DFT results

| Formula | Space group | System | Method | Result | measured |
|---|---|---|---|---|---|
| rock-salt BaSe | Fm-3m | -2% biaxial strain in the (001) plane | PBE+SOC | theoretical minimum direct band gap 1.776 eV | unstrained BaSe (NaCl type, Fm-3m): smallest direct gap 3.66 eV (single crystal, 2 K, direct gap at X point) |
| strontium selenide | Fm3̄m, cubic | on the lattice of SrS | GW (G₀W₀@PBE) | theoretical E_g 3.11 eV | unstrained SrSe (NaCl type, Fm-3m): optical gap 3.73 eV (300 K, absorption edge) |
| B3 aluminium phosphide | - | - | WC | volume per atom 20.5 Å³ per atom | - |
| ordered Sc₀.₅Ga₀.₅N | P3m1, trigonal | - | PET-OMAD-S (machine-learned potential) | volume per atom 12.8 Å³ per atom | - |